Computed values

the reaction N2O* → N2* + O* on Ru(0001) precovered with 2.0 CH2CHCHCH2 per nm² (1.02 nm² cell) was studied in optB88-vdW//rev-vdW-DF2 (remark: not checked against measurements), where its ΔrE for separately adsorbed species equals -2.85 eV.

Within DFT-r2SCAN, a Ga atom (bonded to 4 O; 3.19 Å from the defect) at an O vacancy holding two H (charge 0; as two H on metals; the missing O was bonded to 1 In and 2 Ga; nearest metals Ga at 2.0 Å, Ga at 2.2 Å, In at 2.3 Å, Ga at 2.8 Å and Ga at 3.5 Å) in a-InGaO (In:Ga = 1:2) (remark: such values missed their lab check; a learned potential made the glass; the sign means little, as η is near 1) is found to have a quadrupole interaction constant C_Q of the ⁷¹Ga nucleus of 21.1 MHz and a η (EFG) of 0.91.